Computed values

| crystal | symmetry | system | method | remark | result |
|---|---|---|---|---|---|
| monoclinic hafnium(IV) oxide | P21/c, #14 | fluorine–yttrium complex (F(O)–Y(Hf)), charge -1, spin 1/2, on the O site with 3 Hf at a mean 2.08 Å, about C1 symmetry, nucleus: Hf with 7 O at 2.07 to 2.25 Å, 3.19 Å from the atom with the most spin | DFT-HSE06 | - | net spin within the atom's Voronoi cell 0.167 electrons; spin-up minus spin-down s occupation in the atom's PAW sphere 0.001 electrons; atomic p spin population ρ_p (PAW sphere) 0.003 electrons; d-orbital spin population in the atom's PAW sphere 0.139 electrons |
| 4H-carborundum | P63mc, #186 | boron–fluorine complex (B(Si)–F(i)), 4H polytype, charge -1, spin 1/2, on the quasi-cubic site of Si, about C1 symmetry, nucleus: Si with 4 C at 1.83 to 1.91 Å, 1.83 Å from the atom with the most spin | DD-PBE0 on HSE06 geometries | this charge is never the stable one | net spin within the atom's Voronoi cell 0.010 electrons |